## decomposition of surface-bound SiH4 to surface-bound SiH3 and H on Ir(111) with 7.8 coadsorbed Si atoms per nm², simulation cell of 1.03 nm² in the surface plane
harmonic transition-state theory on RPBE//rev-vdW-DF2 results
log10 of the backward rate constant in s⁻¹ (300 °C, per site at unit coverages): 1.3
log10 of the reaction probability per collision from the gas (300 °C): -6.5

## hydroxylated (101) surface of α-cristobalite SiO2, 4.9 OH nm⁻², all single silanols, reaction O-Hf(NEtMe)3* + H2O + H2O → O-Hf(NEtMe)2(OH)* + HNEtMe + H2O (co-reactant's ligand exchange; following O-H* + Hf(NEtMe)4 → O-Hf(NEtMe)3* + HNEtMe; the grafted Hf is bonded to one O and one OH of the surface), 1.63 nm² slab cell
ωB97M-V//r2SCAN+rVV10 results
remark: not checked against measurements
co-adsorption energy of both molecules before reaction (negative if bound): -1.21 eV
reaction energy (from the separated reactants to the separated products): -0.37 eV
reaction energy (from the separated reactants to the separated products, at the best site found): -0.58 eV
reaction energy (from the separated reactants to the adsorbed products, before desorption): -1.48 eV
desorption energy of both gaseous products: 1.11 eV

## 4H-SiC (P6_3mc), native C interstitial, 4H polytype, charge +2, on the C site with 4 Si at 1.89 Å, atom: Si with 4 C at 1.84 to 1.89 Å, 1.9 Å from the defect
r2SCAN ΔSCF results
remark: such values missed their lab check; the frozen core may make Si's shifts 10 to 20% too large
core-level Si 2p binding-energy shift (relative to the same site in the perfect crystal): 1.27 eV
core-level Si 2p binding-energy shift (relative to the mean over Si's sites in the perfect crystal): 1.25 eV
initial-state part of the Si 2p shift (relative to the same site in the perfect crystal): 1.29 eV
final-state (screening) part of the Si 2p shift (relative to the same site in the perfect crystal): -0.02 eV

## gas-phase reaction AgCl(py) → AgCl + pyridine, py: pyridine
r2SCAN-D4//PBE0-D3(BJ) results
remark: not checked against measurements
bond dissociation enthalpy at 298 K: 144.4 kJ/mol

## HNMe2 adsorbed on Ru(0001), with a full layer of H in fcc hollows, coverage 0.99 per nm², intact
rev-vdW-DF2 results
remark: not checked against measurements
adsorption energy (negative if bound): -0.58 eV

## amorphous InGaZnO4 of low density (5.53 g/cm³), O atom (bonded to 1 In, 2 Ga and 1 Zn at 1.84 to 2.41 Å), defect-free, quenched sample 1
r2SCAN with semicore states results
remark: such values missed their lab check; a learned potential made the glass
quadrupole coupling C_Q of ¹⁷O: -3.49 MHz

## the gas-phase ion-pair formation e⁻ + ZrFCl3 → ZrFCl2⁺ + Cl⁻ + e⁻
r2SCAN-D4//ωB97X-D3(BJ) results
remark: not checked against measurements
thermochemical threshold energy at 0 K: 9.24 eV

## gas-phase reaction Zr(NMe2)3(OiPr) → Zr(NMe2)3(OH) + propene
r2SCAN-D4//PBE0-D3(BJ) results
remark: not checked against measurements
activation enthalpy at 298 K (one step): 247.0 kJ/mol